At the r2SCAN level, Li2BaO2 (space group P-3m1) shows a formation energy per atom of -2.22 eV per atom.
According to r2SCAN+SOC, the W-Nb compound WNb (space group P4_2/mmc) (on the lattice of WMo) has a mean density of states in a window of roughly ±0.2 eV centred on EF of 0.850 states/eV per atom.